DFT results

compound & symmetry & system & theory & remark & result \\
\hline
GaN(10$\bar{1}$0) with 1 ML of NH$_2$ on Ga and 1 ML of H on N (1 ML = one per top-layer atom of that element) & - & Cl atom (in ClMoO2; bonded to Mo) of the adsorbed product of the step N-H* + MoO2Cl2 → N-MoO2Cl* + HCl, adsorbate coverage of 1.01 per nm² & r2SCAN+rVV10 & the product may have lower forms & interatomic distance between bonded Cl and Mo atoms 2.39 Å; vertical offset Δz from the highest non-H atom of the pre-adsorption surface 1.8 Å \\
wurtzite ZnO & P63mc & P on Zn's site, charge +3, no free-carrier scattering, 1e20 defects/cm³, averaged over directions & HSE06 (partly with r2SCAN force constants) + T-matrix and Boltzmann transport & the same calculation in r2SCAN missed its lab check on dopants that give free carriers; the defect's scattering is probably a little low & drop in κ$_{lat}$ at T = 300 K 56 %; additional thermal resistivity at 300 K 23 m K/kW \\
pristine Ru(0001) vs. AlN(0001) (top Al layer capped with 75% NH$_2$ and 25% NH$_3$) & - & initial uptake of tricarbonyl(trimethylenemethane)ruthenium after the inhibitor bis(dimethylamino)dimethylsilane (100 Pa; a full layer wherever it stays), partial pressure of the precursor: 10 Pa & transition-state theory on r2SCAN+rVV10 (no better than guessing on published processes) & this method missed its lab check on sticking probabilities; first steps on ideal surfaces, not a film's selectivity; this approach missed its lab check on selectivity; uptake on AlN may be too low; uptake on Ru(0001) may be too high & log10 of the ratio of the uptake rate on Ru(0001) to that on AlN at 150 °C 11.3; log10 of the ratio of the uptake rate on Ru(0001) to that on AlN at 250 °C 8.9; log10 of the ratio of the uptake rate on Ru(0001) to that on AlN at 350 °C 7.2 \\
RhI$_3$ & C2/m & - & RPBE//rev-vdW-DF2 & not checked against measurements & E$_{form}$ (from solid Rh and I₂ gas) -0.25 eV/atom \\
gaseous HfCp2Br & - & name: bromobis(cyclopentadienyl)hafnium & ωB97M-V without VV10//ωB97X-D3(BJ) & not checked against measurements & electronic contribution to the mean static polarizability 23.8 Å3 \\
amorphous InGaZnO$_4$ generated with a cooling rate of 270 K/ps & - & In atom (neighbours O at 2.04, 2.10, 2.23, 2.29, 2.33 and 2.63 Å; nearest metal Ga at 2.92 Å; 3.8 Å from the defect) at an O vacancy (charge +2; the missing O was bonded to 1 In, 1 Ga and 1 Zn; nearest metals Ga at 1.7 Å, Zn at 2.4 Å, In at 2.9 Å, Zn at 3.1 Å and In at 3.6 Å) & HSE06 on r2SCAN geometries & such values missed their lab check, which had only other elements; a learned potential made the glass; the structure isn't a minimum in HSE06; the sign means little, as η is near 1 & ¹¹⁵In NQCC (C_Q) 194 MHz; η (EFG) 0.91 \\
Mg–Cr pair (neutral atoms, isolated) & - & lowest electronic state identified & scalar-relativistic r2SCAN & - & HOMO energy at 0.45 Å -5.23 eV; HOMO energy at 0.5 Å -5.57 eV; HOMO energy at 0.6 Å -5.50 eV; HOMO energy at 0.7 Å -5.40 eV; HOMO energy at 0.8 Å -4.64 eV; HOMO energy at 0.9 Å -2.49 eV \\
CCNH2 adsorbed on Co(0001) & - & - & rev-vdW-DF2 & - & shortest C-Co distance (adsorbate C, surface Co) 1.85 Å; intra-adsorbate C–C bond length 1.40 Å; r(C–N) within the adsorbate 1.35 Å; longest N-H bond length in the adsorbate 1.02 Å \\